According to optB86b-vdW, RuPtAl2 (P4/mmm) has an electronic DOS in a window of about ±0.4 eV centered on the Fermi energy of 0.197 states/eV per atom.
At the HISS level, Ni2Cu5 (Immm) shows an electronic DOS in a window of about ±0.4 eV centered on the Fermi energy of 0.279 states/eV per atom.